| Crystal | System | Method | Remark | Thermodynamic threshold (T = 0 K) [eV] |
|---|---|---|---|---|
| Fe–F bond scission on electron attachment to gas-phase FeF giving Fe⁻ and neutral F | - | B2GP-PLYP-D3(BJ)//ωB97X-D3(BJ) | not checked against measurements; a ground state's spin is unsure | 4.53 |
| the gas-phase dissociative electron attachment e⁻ + Ta(O)H(OiPr)2 → TaO(OiPr)2 + H⁻ | - | B2GP-PLYP-D3(BJ)//ωB97X-D3(BJ) | not checked against measurements | 2.94 |
| gas-phase electron-impact dissociative ionization e + TaFCl3 → TaCl3⁺ + F + 2e | - | PBE0-D3(BJ)//ωB97X-D3(BJ) | not checked against measurements | 13.33 |
| the gas-phase dissociative electron attachment e⁻ + Ir(OH)3 → Ir(OH)2⁻ + OH | - | CCSD(T)//ωB97X-D3(BJ) | not checked against measurements | 1.25 |
| the gas-phase dissociative electron attachment e⁻ + W(iPr)F5 → W(iPr)F4 + F⁻ | - | ωB97M-V//ωB97X-D3(BJ) | not checked against measurements | 0.87 |
| gas-phase dissociative ionization e⁻ + SnMe3(iPr) → SnMe3 + iPr⁺ + 2 e⁻ | - | B2GP-PLYP-D3(BJ)//ωB97X-D3(BJ) | not checked against measurements | 9.98 |
| gas-phase dissociative electron attachment e⁻ + Ti(CF3)(OMe)3 → Ti(OMe)3⁻ + CF3 | - | PBE0-D3(BJ)//ωB97X-D3(BJ) | not checked against measurements | 2.56 |
| formation of the GaHF⁺/H⁻ ion pair in electron collisions with free GaH2F molecules | - | r2SCAN-D4//ωB97X-D3(BJ) | not checked against measurements | 10.61 |
| formation of the SiHSiH⁺/H⁻ ion pair in electron collisions with free Si2H3 molecules | parent molecule: disilenyl radical | r2SCAN-D4//ωB97X-D3(BJ) | not checked against measurements | 9.57 |
| the gas-phase dissociative ionization e⁻ + ZnMe(Me-amd) → Zn(Me-amd)⁺ + CH3 + 2 e⁻ | Me-amd: N,N'-dimethylacetamidinato | PBE0-D3(BJ)//ωB97X-D3(BJ) | not checked against measurements | 9.61 |
| the gas-phase dissociative electron attachment e⁻ + MoO2H2 → Mo(O)H2⁻ + O | - | PBE0-D3(BJ)//ωB97X-D3(BJ) | not checked against measurements; a ground state's spin is unsure | 5.04 |
| gas-phase DEA reaction TaH2Cl3 + e⁻ → TaH2Cl2 + Cl⁻ | - | B2GP-PLYP-D3(BJ)//ωB97X-D3(BJ) | not checked against measurements | 0.72 |
| gas-phase dissociative electron attachment e⁻ + InMe2(CH2SiMe3) → InMe(CH2SiMe3)⁻ + CH3 | - | B2GP-PLYP-D3(BJ)//ωB97X-D3(BJ) | not checked against measurements | 1.17 |
| formation of the IrCl⁺/OH⁻ ion pair in electron collisions with free IrCl(OH) molecules | - | B2GP-PLYP-D3(BJ)//ωB97X-D3(BJ) | not checked against measurements | 11.16 |
| the gas-phase dissociative ionization e⁻ + PhNHMe → C7H8N⁺ (SMILES C[N]c1ccccc1) + H + 2 e⁻ | parent molecule: N-methylaniline | B2GP-PLYP-D3(BJ)//ωB97X-D3(BJ) | this method's mean absolute error is over its lab check's limit | 11.28 |
| the gas-phase ion-pair formation e⁻ + RhBr2 → RhBr⁺ + Br⁻ + e⁻ | - | CCSD(T)//ωB97X-D3(BJ) | not checked against measurements | 8.03 |